r²SCAN gives Si substituting for Co at the coincidence interface of B20 CoSi(001) with Ta-terminated WC-type TaN(0001) (one antisite atom per 1.54 nm², matched at 8:21 surface cells, rotated by 0°, TaN strained by -0.5% and -1.5%) (remark: not checked against measurements; an idealized interface, with no sites tried inside the TaN; the host has moments that may be an artifact; the interface was relaxed in a higher electronic state; the conductor would break within itself first) a free-surface segregation energy from a substitutional site in bulk CoSi (negative if bound) (antisite atom on the TaN fracture surface) of -2.81 eV.